Simulation summary

Calculations on the titanium–chlorine complex (Ti_Si–Cl_C) in 4H-SiC (4H polytype, charge +1, spin 1, on the quasi-cubic site of C and the quasi-cubic site of Si, about Cs symmetry, nucleus: Cl with 3 Si at 2.24 to 2.57 Å and 1 Ti at 2.41 Å, part of the defect, 2.41 Å from the atom with the most spin) with r²SCAN on HSE06 geometries (remark: the ground state is unsure; the isotropic part lacks core polarization; in a test radical the isotropic part was over 25% off the all-electron value) yield an isotropic hyperfine parameter A_iso of chlorine-35 of 37.1 MHz and a ³⁵Cl dipolar hyperfine constant T (A∥ = a_iso + 2T) of 0.66 MHz. With PBEsol on HSE06 geometries, we obtain for the nitrogen–chlorine complex (N_O–Cl_O) in monoclinic ZrO2 (charge +1, spin 1/2, on the O site with 3 Zr at a mean 2.09 Å and the O site with 3 Zr at a mean 2.09 Å, about C1 symmetry, nucleus: Cl with 3 Zr at 2.42 to 2.63 Å and 3 O at 2.65 to 2.71 Å, part of the defect, 2.8 Å from the atom with the most spin) (remark: this charge is never the stable one; the isotropic part lacks core polarization; in a test radical the isotropic part was over 25% off the all-electron value) an isotropic hyperfine parameter A_iso of chlorine-35 of -0.40 MHz and a ³⁵Cl dipolar hyperfine constant T (A∥ = a_iso + 2T) of 0.76 MHz.